- thermal atomic layer deposition of Rh on Rh(111) from Rh(CH₂CHCH₂)₃ and O₂, with Rh(CH₂CHCH₂)₃ dosed first, doses: 10 Pa for 2 s then 100 Pa for 10 s, with 5 s purges: a mean-field microkinetic model on RPBE//rev-vdW-DF2 (worse than guessing on published processes) (remark: this model missed its lab check; depends on steps whose barriers are unknown; the model has no sink for the precursor's carbon, so any that stays limits growth; no growth of Rh, with solid RhO2 favoured; that may be false, as this functional puts deposition too far uphill) net GPC (Rh, 100 °C) 0.00 atoms/nm², net GPC (Rh, 200 °C) 0.00 atoms/nm², net GPC (Rh, 300 °C) 0.00 atoms/nm²